Simulation summary

Q: What does ωB97M-V//ωB97X-D3(BJ) give for the gas-phase dissociative ionization e⁻ + In(OH)(Me-amd)2 → In(Me-amd)2⁺ + OH + 2 e⁻ (Me-amd: N,N'-dimethylacetamidinato) (remark: not checked against measurements)?
A: The thermochemical threshold energy at 0 K is 8.74 eV.